Calculated properties

- face-centered cubic metallic silver, mercury at a substitutional site, 1 in 27: DFT-PBE unit-cell edge length a 4.160 Å, average of the 12 shortest interatomic distances from the doping site 2.966 Å, volume change per atom 1.026 %
- Mo (Im-3m), Pb substituting for Mo, 1 in 32: DFT-r2SCAN unit-cell edge length a 3.168 Å, average of the 8 shortest interatomic distances from the doping site 2.838 Å, volume change per atom 1.299 %
- PtCoOSe (#160): DFT-PBE unit-cell edge length a 3.139 Å, lattice constant c 20.00 Å, ρ 10.19 g/cm3, mean NN distance 2.075 Å, minimum nearest-neighbour distance 1.998 Å
- Ga3AlP4 (P-4m2), Si substituting for P (next to 4 Ga), 1 in 16: DFT-r2SCAN unit-cell edge length a 3.852 Å, lattice constant c 11.02 Å, average of the 4 shortest interatomic distances from the doping site 2.394 Å, volume change per atom 0.546 %